polar o-HfO2 with 6.25% of the cations replaced by Si, (001) film, -2% epitaxial strain, one Hf30Si2O64 SQS supercell / PBEsol (remark: not checked against measurements) / computed E_gap (counting any defect levels) 4.20 eV
zincblende Ga0.75Sc0.25N with 16.7% Gd cation substitution, cell and ions relaxed to zero stress, single Ga28Sc12Gd8N48 SQS cell / HSE06 on r2SCAN+rVV10 geometries (remark: this method missed its lab check; 4f levels left out) / computed E_gap (counting any defect levels) 3.17 eV
Ga/Nb co-substituted ZrO2 (monoclinic, P21/c) with cation fractions of 3.12% and 3.12%, respectively, cell and ions relaxed to zero stress, single Zr30GaNbO64 SQS cell / r2SCAN+rVV10 (remark: not checked against measurements) / computed E_gap (counting any defect levels) 3.51 eV
180° ferroelectric domain wall lying in the (21-30) plane of wurtzite GaP, IDB*, kink density 1 per 2.5 cells, wall displacement via kink migration, εxx = εyy = +3% with z along the polar axis / HSE06 on r2SCAN+rVV10 geometries (remark: not checked against measurements; small changes of the gap are unreliable) / computed E_gap (of a single domain, on the supercell's k-mesh) 1.56 eV / computed E_gap (with the walls, on the supercell's k-mesh) 1.51 eV / valence band maximum referenced to the monodomain VBM 0.04 eV / conduction band edge energy referenced to the single-domain conduction band edge 0.00 eV
P42/nmc tetragonal Hf0.5Zr0.5O2, Cd on 9.38% of cation sites, compensating O vacancies on 4.69% of O sites, cell and ions relaxed to zero stress, single Zr15Hf14Cd3O61 SQS cell / LDA (remark: not checked against measurements; the tetragonal cell is distorted, and is tetragonal only on average) / computed E_gap (counting any defect levels) 3.31 eV
anatase TiO2:La (2 La replacing Ti, 1 O vacancy, 8-formula-unit cell), most stable of the configurations tested, unstressed, P1 space group / r2SCAN+rVV10 (remark: not checked against measurements; the anatase cell is probably only metastable; the anatase cell is partly reconstructed) / computed E_gap 2.88 eV
cation–anion codoped Pca2₁ Hf0.5Zr0.5O2 (Y on 6.25% of cation sites, F on 3.12% of anion sites), no applied stress, one quasirandom Hf15Zr15Y2O62F2 supercell, single-domain homogeneous reversal by way of the T phase (P4_2/nmc) / HSE06 on r2SCAN+rVV10 geometries / computed E_gap (at the transition state) 5.96 eV
La-substituted wurtzite Al0.75Sc0.25N (4.17% cation-site substitution), cell and ions relaxed to zero stress, single Al34Sc12La2N48 SQS cell / HSE06 on r2SCAN+rVV10 geometries (remark: this method missed its lab check) / computed E_gap (counting any defect levels) 4.25 eV
wurtzite AlN:In with 8.33% cation substitution and In columns running along the c axis, fully relaxed Al44In4N48 supercell / HSE06 on r2SCAN+rVV10 geometries (remark: this method missed its lab check) / computed E_gap (counting any defect levels) 4.89 eV
P42/nmc tetragonal ZrO2, Sc on 6.25% of cation sites, compensating O vacancies on 1.56% of O sites, cell and ions relaxed to zero stress, single Zr30Sc2O63 SQS cell / PBEsol (remark: not checked against measurements) / computed E_gap (counting any defect levels) 3.93 eV
4-layer stack of InSe in AbbA BccB CbbC BccB stacking, anion positions in capital letters, lowest atomic plane first / r2SCAN+rVV10 (remark: not checked against measurements) / computed E_gap 1.19 eV
CaTiO3 perovskite, (001)-oriented film under -1% biaxial strain, space group Pm / HSE06 on r2SCAN+rVV10 geometries (remark: not checked against measurements) / computed E_gap 4.05 eV
Gd,Ti-codoped t-HfO2 (P42/nmc) with 6.25% Gd and 3.12% Ti on the cation sublattice and 1.56% of O sites vacant for charge compensation, cell and ions relaxed to zero stress, single Hf29Gd2TiO63 SQS cell / PBEsol (remark: not checked against measurements; 4f levels left out) / computed E_gap (counting any defect levels) 3.65 eV
monoclinic (P21/c) Hf0.5Zr0.5O2, clamped to the polar phase's (011) plane at -2% biaxial strain, in its own lowest orientation, one quasi-random Hf16Zr16O64 cell / HSE06 on r2SCAN+rVV10 geometries (remark: not checked against measurements) / computed E_gap 5.61 eV
perovskite-type BaTiO3 in which calcium replaces 2 of the barium atoms in 8 formula units, space group P4mm, single quasi-random configuration, relaxed stress-free cell / DD-PBE0 on r2SCAN+rVV10 geometries (remark: not checked against measurements) / computed E_gap 3.40 eV
rock salt-type GaN:Ca,Ti (4.17% Ca, 4.17% Ti, relative to all cations), cell and ions relaxed to zero stress, single Ga44Ca2Ti2N48 SQS cell / HSE06 on r2SCAN+rVV10 geometries (remark: this method missed its lab check) / computed E_gap (counting any defect levels) 1.98 eV
BiI3-type VI3 / rev-vdW-DF2 (remark: open d shells are described poorly without a U; on a k-mesh that can miss the band edges) / computed E_gap 0.00 eV; vs measured: VI3 (phase not stated): band gap 0.6 eV (bulk)
perovskite SrTiO3 with 1 La for Sr and 1 Al for Ti in 4 formula units, lowest arrangement found, (001) film clamped to the lattice of SrVO3, space group P2 / DD-PBE0 on r2SCAN+rVV10 geometries (remark: not checked against measurements; for one orientation of the dopants) / computed E_gap 3.60 eV
parallel-stacked BN bilayer with the top-layer anions directly above the bottom-layer cations, in-plane lattice strained -2% along both axes, site letters run upward, cations lowercase and anions uppercase / LDA (remark: not checked against measurements) / computed E_gap 4.44 eV
Pca2₁ Hf0.5Zr0.5O2 with 6.25% La on cation sites, compensated by vacancies on 1.56% of O sites, (001) thin film, in-plane biaxial strain +3%, one Hf15Zr15La2O63 quasirandom supercell, homogeneous ferroelectric switching along the Pbcm path in which O²⁻ penetrates the cation planes / HSE06 on r2SCAN+rVV10 geometries / computed E_gap (at the transition state) 4.63 eV
4-layer stack of H-MoTe2 in AbA BcB CaC BcB stacking, anion positions in capital letters, lowest atomic plane first / HSE06 on r2SCAN+rVV10 geometries (remark: not checked against measurements) / computed E_gap 1.36 eV
Mg-doped m-Hf0.5Zr0.5O2 (P21/c), 6.25 cat% Mg, with 3.12% compensating O vacancies, εxx = εyy = +2% referred to the polar phase's (111) plane, this phase's own lowest-energy orientation, one SQS realization, Hf15Zr15Mg2O62 / HSE06 on r2SCAN+rVV10 geometries (remark: not checked against measurements) / computed E_gap (counting any defect levels) 5.27 eV
wurtzite AlN co-doped with Be (12.5% of cation sites) and Si (12.5% of cation sites), cell and ions relaxed to zero stress, single Al36Be6Si6N48 SQS cell / HSE06 (remark: this method missed its lab check) / computed E_gap (counting any defect levels) 4.97 eV
polar orthorhombic (Pca21) ZrO2 with Ce on 6.25% of the cation sites, (001) film at 0% biaxial strain, one quasi-random Zr30Ce2O64 cell / HSE06 on r2SCAN+rVV10 geometries (remark: not checked against measurements) / computed E_gap (counting any defect levels) 3.98 eV